| Formula | Symmetry | Case | Method | Remark | Result |
|---|---|---|---|---|---|
| amorphous 4:2:3 indium-gallium-zinc oxide | - | Zn atom (bonded to 4 O; 3.03 Å from the defect) at an O vacancy holding one H (charge +1; as H on metal; the missing O was bonded to 1 In, 1 Ga and 1 Zn; nearest metals Ga at 1.9 Å, Zn at 2.3 Å, In at 2.6 Å, Zn at 3.0 Å and In at 3.5 Å) | r2SCAN meta-GGA | such values missed their lab check; a learned potential made the glass | ⁶⁷Zn quadrupolar coupling constant C_Q 51.4 MHz; quadrupole asymmetry parameter η 0.35 |
| interstitial H in amorphous In-Ga-Zn oxide (In:Ga:Zn = 1:1:4) | - | 156-atom sample no. 4 | HISS + transition-state theory with r2SCAN prefactors | a learned potential made the glass; the activation energy is too high, to judge by measurements | effective activation energy of defect diffusion, charge state +1, 100 to 400 °C 1.28 eV; lg(D0 / cm² s⁻¹), charge state +1, Arrhenius fit over 100–400 °C -0.8 |
| SiI adsorbed on Si-terminated tetragonal MoSi2(112) | - | - | RPBE//rev-vdW-DF2 | the same calculation in rev-vdW-DF2 missed its lab check; the surface itself rearranges; some starts fell apart, so it may be short-lived | energy of formation from SiH4(g), HI(g) and H2(g) -0.70 eV |
| TiN/o-Hf0.5Zr0.5O2/TiN stack in short circuit ((001)-oriented Pca2_1 film, Ti-terminated (111) electrodes) | - | 8 cation planes thick, ordered alloy, rock-salt TiN strained to fit the film, abrupt single-domain model, polarization counted from cubic fluorite, with 1/6 O removed for each outermost cation at its top interface, at the top electrode | r2SCAN+rVV10 | this method missed its lab check; a band edge is near the Fermi level in r2SCAN+rVV10, so carriers may spill into the film; includes any change in the interface's bonding | ferroelectric modulation of the electron barrier height (polarisation away from minus towards the electrode) 0.53 eV; ferroelectric modulation of the electron barrier height after scaling to a thick film (polarisation away from minus towards the electrode) 0.60 eV; λ_eff 0.049 Å |
| a free-standing (10-10) film of 6 cation layers cut from wurtzite (P63mc) ZnO | - | 2×1 cell, with 1 × (O replaced by 2 F) on each face per 34 Å² cell | r2SCAN+rVV10 | the same calculation in HSE06 missed its lab check; the k-mesh can miss a band edge | ionization energy from the bulk VBM averaged over both surfaces 7.06 eV |
| transition state in the aqueous oxidation of the Si-Si bond of Si(SiH3)2(OH)-SiH3 (a cluster model of silicon) by Br2 | - | 3 further explicit waters, etchant at 1 mol/L, one-step oxidation; at this point: 2 Si-Br bonds form, Si-Si breaks and Br-Br breaks | ωB97M-V/SMD//B3LYP-D4 | - | Wiberg index of the scissile Si–Si bond to the leaving group 0.73; IAO charge on the central Si atom 0.53 e; IAO partial charge of the leaving silicon atom 0.37 e; bond order (Wiberg) of the nascent Si–Br bond 0.18 |
| amorphous 3:1:2 indium-gallium-zinc oxide | - | O atom (bonded to 2 In and 1 Zn; 3.01 Å from the defect) at an O vacancy holding two H (charge +2; as one H on metal and a hydroxyl; the missing O was bonded to 2 In, 1 Ga and 1 Zn; nearest metals In at 2.0 Å, In at 2.2 Å, Ga at 2.2 Å, Zn at 2.9 Å and Ga at 3.4 Å) | LAK on r2SCAN geometries | such values missed their lab check; a learned potential made the glass | C_Q(¹⁷O) 4.25 MHz |
| gas-phase ion-pair formation e⁻ + AlCl3(NMe3) → AlCl3⁻ + NMe3⁺ + e⁻ | - | - | ωB97M-V//ωB97X-D3(BJ) | not checked against measurements | 0 K thermochemical limit for the reaction 8.37 eV |
| zinc-blende SiGe | F-43m | P on Si's site next to interstitial H, an ordered alloy, charge +1, spin 1/2, about C3v symmetry, nucleus: H with 1 P at 1.50 Å and 1 Ge at 1.85 Å, part of the defect, 1.85 Å from the atom with the most spin | DD-PBE0 on HSE06 geometries | this charge is never the stable one | net spin within the atom's Voronoi cell 0.130 electrons |
| reaction Mo((CH3)3CN)2Cl2* → Mo((CH3)3CN)2Cl* + Cl* on Mo(110) | - | - | rev-vdW-DF2 | this method missed its lab check; it probably has a faster way to split; an earlier saddle may be higher | ETS − EIS, with the adsorbed reactant as initial state 0.11 eV; Ea,app (from the gas-phase reactant) -5.42 eV |
| single adsorbed W atom on W(110) surface-alloyed with Ru to 25% of the top layer | - | - | DFT (PBEsol) | not checked against measurements; the added element's arrangement is assumed | lowest-barrier direction's hop activation energy 1.330 eV |
| gaseous TaOCl⁻ | - | doublet, anion of: chlorooxotantalum | ωB97X-D3(BJ) | - | zero-point energy 0.086 eV |
| reaction SiHF3 + H2O → SiF3(OH) + H2 in aqueous solution | - | undissociated molecules at 1 mol/L in pure water, no explicit solvent | r2SCAN-D4/SMD//B3LYP-D4 | checked against only a few measurements | reaction Gibbs energy ΔrG at 25 °C -93.1 kJ mol⁻¹ |
| a-InGaZnO4 at a low density of 5.24 g/cm³ | - | In atom (bonded to 5 O; 3.64 Å from the defect) at an O vacancy holding two H (charge +2; as one H on metal and a hydroxyl; the missing O was bonded to 1 In, 1 Ga and 1 Zn; nearest metals Ga at 1.6 Å, Zn at 2.0 Å, Zn at 3.0 Å, In at 3.0 Å and In at 3.6 Å) | r2SCAN meta-GGA | such values missed their lab check, which had only other elements; a learned potential made the glass | C_Q (e²qQ/h) of ¹¹⁵In 251 MHz; quadrupole asymmetry parameter η 0.40 |
| Cu_3 cluster on the clean TaC(100) surface | - | unreacted with the surface | DFT (PBEsol) | the same calculation in r2SCAN+rVV10 missed its lab check | energy of the heaped or upright form less the flat-lying form 0.63 eV |
| aqueous conversion of [Cu(OH)(H2O)5]⁺ (octahedral, doublet) to [Cu(OH)(H2O)4]⁺ (square pyramidal, doublet) | - | balanced by liquid water | ωB97M-V/SMD//B3LYP-D4 with no outer waters | not checked against measurements | standard Gibbs free energy change at 25 °C 1.3 kJ mol⁻¹ |